Computed values

crystal & space group & theory & remark & formation energy referenced to the P-31m phases of CaRu2O6 and CaRu2S6 [meV per atom] \\
\hline
CaRu2SO5 & Cm & SOGGA & doubtful: it includes the strain energy of another functional's geometry & 72.83 \\